DFT results

formula & symmetry & system & theory & remark & result \\
\hline
fluorite-type lanthanum dihydride & - & - & DFT-PBEsol & - & lowest optical-branch frequency at the BZ center (negative for an imaginary mode) 840.3 cm-1 \\
wurtzite boron arsenide & - & - & PW91 & - & lowest optical-branch frequency at the BZ center (negative for an imaginary mode) 133.6 cm-1 \\
ordered InAl$_{0.5}$Ga$_{0.5}$O$_{3}$ & R3, no. 146 & - & MACE-MPA-0 (machine-learned potential) & - & lowest optical-branch frequency at the BZ center (negative for an imaginary mode) 134.2 cm-1 \\
ordered Si$_{0.5}$Ge$_{0.5}$ & Pmma, no. 51 & (100) biaxial strain, ε = +1.2% & PW91 & - & lowest optical-branch frequency at the BZ center (negative for an imaginary mode) 101.7 cm-1 \\
In$_{2}$AlAs$_{3}$ & P$\bar{3}$m1, no. 164 & - & DFT-PBEsol & - & lowest optical-branch frequency at the BZ center (negative for an imaginary mode) 52.80 cm-1 \\
ordered In$_{0.75}$Ga$_{0.25}$Sb$_{0.5}$P$_{0.5}$ & Cmm2, no. 35 & under 3 GPa & DFT-PBEsol & - & lowest optical-branch frequency at the BZ center (negative for an imaginary mode) 38.23 cm-1 \\
SrCd2As2 & P-3m1 & +2.4% biaxial strain in the (0001) plane, other dimensions held & PET-MAD-S 1.6 (machine-learned potential) & - & lowest optical-branch frequency at the BZ center (negative for an imaginary mode) 58.51 cm-1 \\
Fe$_{3}$Cu$_{5}$ & P4mm, no. 99 & - & MACE-MPA-0 (machine-learned potential) & - & lowest optical-branch frequency at the BZ center (negative for an imaginary mode) 109.3 cm-1 \\
MgPb & Pmma & +1.5% biaxial strain in the (001) plane & EAM (force field) & doubtful: it relaxed to a cell whose proportions differ from the given one's by over 8% & lowest optical-branch frequency at the BZ center (negative for an imaginary mode) 40.05 cm-1 \\
titanium orthosilicate (TiSiO$_{4}$) & F$\bar{4}$3m, no. 216 & - & DFT-PBE & - & lowest optical-branch frequency at the BZ center (negative for an imaginary mode) -29.76 cm-1 \\
ZnSiN2 & R3m & -0.8% biaxial strain in the (0001) plane & DFT-PBEsol & - & lowest optical-branch frequency at the BZ center (negative for an imaginary mode) 162.6 cm-1 \\
AlCu & P4/mmm, no. 123 & - & DFT-PBE & - & lowest optical-branch frequency at the BZ center (negative for an imaginary mode) 223.8 cm-1 \\
wurtzite InN & P63mc & +3.6% shear strain between [0001] and [1-100] & DFT (LDA) & - & lowest optical-branch frequency at the BZ center (negative for an imaginary mode) 84.83 cm-1 \\
YScN$_{2}$ & P3m1, no. 156 & - & PET-MAD-S 1.6 (machine-learned potential) & - & lowest optical-branch frequency at the BZ center (negative for an imaginary mode) 86.92 cm-1 \\
GaAlAsSb & R3m & -1% uniaxial strain along [0001] & DFT-PBEsol & - & lowest optical-branch frequency at the BZ center (negative for an imaginary mode) 50.93 cm-1 \\
β-lithium aluminide & - & - & PET-OMat-S (machine-learned potential) & - & lowest optical-branch frequency at the BZ center (negative for an imaginary mode) 266.7 cm-1 \\
perovskite cesium cadmium fluoride & - & - & DFT-PBE & - & lowest optical-branch frequency at the BZ center (negative for an imaginary mode) 73.38 cm-1; mean high-frequency relative permittivity 2.611; isotropically averaged refractive index n(λ → ∞) 1.616; birefringence (n$_{e}$ − n$_{o}$) 0.000 \\
Zr5Al2C3 & R-3m & - & SevenNet-l3i5 (machine-learned potential) & - & lowest optical-branch frequency at the BZ center (negative for an imaginary mode) 53.39 cm-1 \\
lanthanum oxychloride (LaOCl) & P4/nmm, no. 129 & - & DFT (LDA) & - & lowest optical-branch frequency at the BZ center (negative for an imaginary mode) 124.7 cm-1; mean high-frequency relative permittivity 4.556; isotropically averaged refractive index n(λ → ∞) 2.135; birefringence (n$_{e}$ − n$_{o}$) -0.043 \\
cesium lithium chromate (CsLiCrO$_{4}$) & F$\bar{4}$3m, no. 216 & - & DFT-r2SCAN & - & lowest optical-branch frequency at the BZ center (negative for an imaginary mode) -37.65 cm-1 \\
ordered ZnSe$_{0.5}$Te$_{0.5}$ & P3m1, no. 156 & - & DFT-PBE & - & lowest optical-branch frequency at the BZ center (negative for an imaginary mode) 45.35 cm-1 \\
ordered Ge$_{0.75}$Si$_{0.25}$ & P$\bar{6}$m2, no. 187 & - & DFT-PBE & - & lowest optical-branch frequency at the BZ center (negative for an imaginary mode) 49.75 cm-1 \\
Mg3ZnO4 & Imm2 & +2% uniaxial strain along [100] & DFT-PBE & - & lowest optical-branch frequency at the BZ center (negative for an imaginary mode) 170.8 cm-1; mean high-frequency relative permittivity 3.356; isotropically averaged refractive index n(λ → ∞) 1.832 \\
PdAu$_{2}$InSn & P3m1, no. 156 & - & PET-OMat-S (machine-learned potential) & - & lowest optical-branch frequency at the BZ center (negative for an imaginary mode) 30.75 cm-1 \\
ordered Hf$_{0.75}$Zr$_{0.25}$N & Pm$\bar{3}$m, no. 221 & - & MACE-MPA-0 (machine-learned potential) & - & lowest optical-branch frequency at the BZ center (negative for an imaginary mode) 100.0 cm-1 \\
Ti$_{2}$Fe$_{4}$SnC & P4/mmm, no. 123 & under 10 GPa & DFT (LDA) & - & lowest optical-branch frequency at the BZ center (negative for an imaginary mode) -262.2 cm-1 \\
ordered InP$_{0.5}$Sb$_{0.5}$ & R3m, no. 160 & - & DFT-PBE & - & lowest optical-branch frequency at the BZ center (negative for an imaginary mode) 40.85 cm-1 \\
ZnHgTe2 & R3m & +2% biaxial strain in the (0001) plane & Stillinger-Weber (force field) & - & lowest optical-branch frequency at the BZ center (negative for an imaginary mode) 44.08 cm-1 \\
ordered Cd$_{0.5}$Hg$_{0.5}$S$_{0.5}$Te$_{0.5}$ & R3m, no. 160 & - & MACE-MPA-0 (machine-learned potential) & - & lowest optical-branch frequency at the BZ center (negative for an imaginary mode) 22.95 cm-1 \\
hafnium diselenide (HfSe$_{2}$) & - & 2D form, uniaxial strain of +1.6% in the sheet plane, transverse to the shortest primitive vector & DFT-PBE & - & lowest optical-branch frequency at the BZ center (negative for an imaginary mode) 90.01 cm-1 \\
wurtzite aluminum antimonide & P6$_{3}$mc, no. 186 & - & PBE+D3(BJ) & - & lowest optical-branch frequency at the BZ center (negative for an imaginary mode) 43.40 cm-1 \\
ZrV2W3 & Cmmm & - & SevenNet-l3i5 (machine-learned potential) & - & lowest optical-branch frequency at the BZ center (negative for an imaginary mode) 28.78 cm-1 \\